DFT results

Within RPBE, the asymmetric 27.8° grain boundary (2 -8 7)/(-10 4 1) (Σ13) in CsCl-type NiAl (remark: not checked against measurements) is found to have a grain boundary formation energy of 1.12 J m⁻².
Ru(cyclo[C(CHCH₃)CHCHCHCHCH]) on the Ru(0001) surface was studied in RPBE//rev-vdW-DF2 (remark: the same calculation in rev-vdW-DF2 missed its lab check), where its reaction energy of formation from solid ruthenium, gaseous CH₄ and gaseous H₂ equals 9.78 eV.